Simulation summary

When SrZnSn2O6 (P-31m) is calculated with HSE, the calculated band gap is 4.20 eV.

We ran r²SCAN on Ba(BH4)I (R3m) and found that its E_form is -0.82 eV atom⁻¹.

When Ga3IrSeS2 (Cm) (gap: HSE06, wavelength: 589, thickness: 500) is calculated with r²SCAN+rVV10, the calculated Kane energy at the minimum direct band gap is 1.61 eV.

We ran r²SCAN on ScB2C2 (Pbcn) and found that its V/N is 9.9 Å³ per atom.